Compound	Case	Method	Remark	Nuclear quadrupole coupling constant C_Q of ¹⁷O [MHz]
InGaZnO$_4$ in a low-density amorphous state at 5.24 g/cm³	O atom (bonded to 3 In and 1 Ga; 3.14 Å from the defect) at an O vacancy (charge 0; the missing O was bonded to 2 Ga and 1 Zn; nearest metals Ga at 1.4 Å, Ga at 1.6 Å, Zn at 2.2 Å, Ga at 3.3 Å and In at 3.3 Å)	HSE06 on r2SCAN geometries	such values missed their lab check; a learned potential made the glass; the sign means little, as η is near 1	2.61